When the Y-Au-Zn compound YAu2Zn3 in P6/mmm, no. 191 is calculated with SevenNet-l3i5 (machine-learned potential), the elastic stiffness c44 is 22.28 GPa, the Poisson's ratio νH in the Hill approximation is 0.378, the longitudinal sound velocity vl (polycrystalline) is 3.646 km/s, the shear sound speed (polycrystalline) is 1.617 km/s and the Debye temperature from elastic wave velocities is 204.6 K.

We ran PET-MAD-S 1.6 (machine-learned potential) on the W-Cu-Pt compound W2CuPt in P4/mmm, no. 123 and found that its wavenumber of the lowest-lying optical phonon at the Brillouin zone centre (negative if imaginary) is 105.2 1/cm.

We ran PET-OMat-S (machine-learned potential) on indium aluminum nitride (In6AlN7) in R3m, no. 160 and found that its arithmetic mean of the Voigt and Reuss shear moduli is 58.77 GPa, its E_VRH is 152.6 GPa, its elastic stiffness c11 is 215.3 GPa, its elastic stiffness c12 is 85.29 GPa, its elastic stiffness c13 is 70.10 GPa and its elastic stiffness c33 is 253.2 GPa.

We ran r²SCAN on cadmium zinc selenide (Cd2ZnSe3) in I-4m2, no. 119 (at 6 GPa) and found that its volume change is -8.412 %.

We ran r²SCAN on NaPd2 in Fd-3m and found that its mass per unit volume is 7.372 g/cm3, its average nearest-neighbor distance is 2.811 Å, its unit-cell edge length a is 7.518 Å and its average distance from the Pd site to its 6 nearest neighbors is 2.658 Å.

When Ga5Al3N7Sb in P3m1 is calculated with GGA-PBEsol (remark: without LO-TO splitting), the highest optical phonon frequency at Γ is 805 1/cm.

We ran r²SCAN on 2H-ScCuO2 in P63/mmc (at 2.5 GPa) (remark: without LO-TO splitting) and found that its highest optical phonon frequency at Γ is 764 1/cm.

We ran GGA-PBEsol on the Mn-Sn compound Mn2Sn in P4/nmm, no. 129 (remark: doubtful) and found that its density of electronic states g(E) within roughly 0.2 eV on either side of the Fermi level is 0.930 states/eV per atom, its spin polarization around the Fermi energy is 40.25 % and its maximum site-projected spin moment is 2.632 μB.

When strontium aluminum selenide (SrAl2Se4) in I422, no. 97 is calculated with rSCAN (remark: doubtful: it includes the strain energy of another functional's geometry), the ΔHf is -1.46 eV/atom.

When CaRhZn in Imma is calculated with PBEsol+DMFT, the largest persistent d-electron local moment in the paramagnet is 0.046 μB, the highest instantaneous on-site magnetic moment of the d electrons is 0.997 μB and the quasiparticle mass enhancement is 1.056.

We ran r²SCAN on cadmium mercury zinc sulfide (CdHg2Zn3S6) in Pmm2, no. 25 (in the unit cell of CdHg2Zn3Se6) and found that its average nearest-neighbor distance is 2.529 Å and its average distance from the S site to its 4 nearest neighbors is 2.564 Å.

We ran PET-OMAD-S (machine-learned potential) on Sc3GeS2 in P-3m1 and found that its V/N is 18.1 Å³ per atom.